{"compound": "Mg2YCu2Ge2", "space_group": "R-3m", "system": "Sb substituting for Ge, 1 in 8", "method": "DFT-r2SCAN", "ΔE_sub [eV]": 0.5}